Within r2SCAN meta-GGA, tetragonal LaSnPt2 [P4/mmm] (remark: doubtful) is found to have a ⟨v_F⟩ of 6.729 10⁵ m/s.
Within GGA-PBE, simple cubic As (remark: doubtful) is found to have a ⟨v_F⟩ of 15.72 10⁵ m/s.